Calculated properties

the (001) alpha-Ge surface (film thickness: 14.4 Å, termination: H) was studied in DFT-PBEsol, where its surface energy γ relative to the bulk crystal and gas-phase H2 equals 0.609 J/m2.

Within PET-OMAD-S (machine-learned potential), the (11-20) SnSi5 surface (P3m1) (film thickness: 4.0 Å, termination: H) is found to have a surface energy γ relative to the bulk crystal and gas-phase H2 of 0.129 J/m2.

the (10-10) R8 Si surface (R-3) (film thickness: 6.1 Å, termination: H) was studied in DFT-PBE, where its surface energy γ relative to the bulk crystal and gas-phase H2 equals 0.099 J/m2.

Within DFT-PBE, the (110) 3C-SiC surface (film thickness: 7.8 Å, termination: H) is found to have a surface energy γ relative to the bulk crystal and gas-phase H2 of -0.081 J/m2.

the (110) diamond cubic Sn surface (film thickness: 11.8 Å, termination: H) was studied in SevenNet-0 (machine-learned potential), where its surface energy γ relative to the bulk crystal and gas-phase H2 equals 0.355 J/m2.

the (10-10) ordered Sn0.25Si0.75 surface (P-3m1) (film thickness: 7.0 Å, termination: H) was studied in MACE-MPA-0 (machine-learned potential), where its surface energy γ relative to the bulk crystal and gas-phase H2 equals 0.065 J/m2.

the (110) zinc-blende Si0.5Ge0.5 surface (film thickness: 4.0 Å, termination: H) was studied in DFT-PBEsol (remark: doubtful: it includes the strain energy of another functional's geometry), where its surface energy γ relative to the bulk crystal and gas-phase H2 equals 0.259 J/m2.

the (11-20) ordered Ge0.75Si0.25 surface (P3m1) (film thickness: 5.9 Å, termination: H) was studied in MS2 (remark: doubtful: it includes the strain energy of another functional's geometry), where its surface energy γ relative to the bulk crystal and gas-phase H2 equals 0.209 J/m2.